Computed values

## Na2Cu3Ge4O12 (P-1, no. 2)
DFT-r2SCAN results
bulk modulus: 64 GPa

## C5H10N2O (Cc, no. 9)
r²SCAN+rVV10 results
bulk modulus: 12 GPa

## V15Al (Pm-3m)
DFT-r2SCAN results
bulk modulus: 156 GPa

## K2ZnCr2O8·2H2O (C2/c, no. 15)
DFT-r2SCAN results
bulk modulus: 36 GPa

## Ba3SrGe2O8 (P-3m1, no. 164)
DFT-r2SCAN results
bulk modulus: 74 GPa

## Ba4Co6F19 (C2, no. 5)
r²SCAN+U results
bulk modulus: 66 GPa

## La3ZrSb5 (P63/mcm, no. 193)
r²SCAN+rVV10 results
bulk modulus: 66 GPa

## Fe3Co (P4/nmm, no. 129)
DFT-r2SCAN results
bulk modulus: 188 GPa

## Eu3Ga4Ge6 (C2/m, no. 12)
DFT-r2SCAN results
bulk modulus: 61 GPa

## Ba2In2Ge (C2/m, no. 12)
DFT-r2SCAN results
bulk modulus: 32 GPa

## Ca2Ti6O11N2 (Cm, no. 8)
DFT-r2SCAN results
bulk modulus: 134 GPa

## BaPd4B (Pnma, no. 62)
DFT-r2SCAN results
bulk modulus: 105 GPa

## Sc6PdCu5 (Cmmm)
DFT-r2SCAN results
bulk modulus: 100 GPa

## AgNi2RuO6 (R3, no. 146)
r²SCAN+U results
bulk modulus: 171 GPa

## MoPt (P4/mmm, no. 123)
DFT-r2SCAN results
bulk modulus: 285 GPa

## AgGaGeS4 (AGGS) (P1, no. 1)
DFT-r2SCAN results
bulk modulus: 34 GPa